SevenNet-l3i5 (machine-learned potential) run on ordered TiW₀.₅Mo₀.₅Co₄ (P3m1) finished: ΔE_f = -0.2 eV/atom
GGA-PBEsol run on intermetallic YTiVIr₂ (I-4m2), fixed YTiNbIr₂ cell finished: theoretical band gap = 0.0 eV
HSE run on hafnium nickel silicide (HfNiSi₂) (Cmcm) finished: theoretical band gap = 0.0 eV
PBEsol+DMFT run on scandium ruthenium selenide (Sc₆RuSe₂) (P-62m), pressurized to 6 GPa finished: maximum dynamically screened moment of a d shell in the paramagnetic state = 0.030 Bohr magnetons, largest instantaneous d-shell moment m_inst = 1.470 Bohr magnetons, mass enhancement m*/m = 1.013
HSE06+D3 run on carbon dioxide (P4₂/mnm), pressurized to 4 GPa finished: cell parameter a = 3.974 Å, length of lattice vector c = 4.489 Å, density = 2.062 g/cm^3, average nearest-neighbor distance ⟨d_NN⟩ = 1.160 Å, shortest O–neighbor distance in the first coordination shell = 1.160 Å, maximum distance from O to its first-shell neighbors = 1.160 Å [experiment: CO2 (solid, Pa-3) at ambient pressure: density = 1.56 g/cm³ (solid)]
rev-vdW-DF2 run on vanadium tin platinum selenide (VSnPtSe₆) (P3m1) finished: electronic density of states near the Fermi level (within about 0.2 eV) = 0.371 states/eV per atom, spin polarisation in the vicinity of the Fermi level = 71.63 %, maximum site-projected spin moment = 1.437 Bohr magnetons
rigid-ion Morse (force field) run on GeO2 (C2/m), +0.5% uniaxial strain along [001] finished: strain energy = 0.052 meV atom⁻¹, σ_uniaxial (tensile > 0) = 0.127 GPa
GGA-PBEsol run on intermetallic Pd₆AuAg (P4/mmm), fixed Pd₆AuCu cell finished: G_H = 69.78 GPa, Hill Young's modulus E_H = 190.4 GPa, C11 = 287.6 GPa, C12 = 203.5 GPa, C13 = 209.3 GPa, C33 = 286.3 GPa
r²SCAN run on potassium barium bismuth oxide (KBa₂BiO₅) (Immm), (010) biaxial strain, ε = -0.5% finished: strain energy = 0.502 meV atom⁻¹, mean biaxial stress (tension positive) = -0.866 GPa
DFT-LDA run on AuK₂Rb₂Br₂Cl (P2/m) finished: average electron effective mass = 0.66 m_e
r2SCAN+SOC run on intermetallic Ti₃Mo₅ (P4/mmm), (110) biaxial strain, ε = +1.2% finished: electronic density of states near the Fermi level (within about 0.2 eV) = 1.058 states/eV per atom, strain energy = 3.373 meV atom⁻¹, mean biaxial stress (tension positive) = 2.626 GPa
GLLB-SC run on Sn4Se3Te, sheet, +2.25% biaxial strain in its plane finished: m_h* (harmonic average over directions) = 0.315 m_e
HISS run on AlB2-type manganese diboride, sheared by +1.12% between the [1-100] and [0001] axes finished: magnetization M = 0.0 μB per atom [experiment: unstrained MnB2 (AlB2 type, P6/mmm): saturation moment per atom = 0.0833 μB (bulk magnetic measurements)]
GGA-PBEsol run on NiPtAu2Ag4 (Pm), -3% biaxial strain in the (001) plane finished: electronic density of states near the Fermi level (within about 0.2 eV) = 0.446 states/eV per atom, strain energy = 28.23 meV atom⁻¹, mean biaxial stress (tension positive) = -10.30 GPa
HSE run on iron nickel boride (FeNi₇B₄) (Cmm2) (remark: doubtful) finished: wavenumber of the lowest-lying optical phonon at the Brillouin zone centre (negative if imaginary) = 96.27 cm⁻¹
MS2 run on W3Mo2 (Fmmm) finished: average volume per atom = 16 Å^3/atom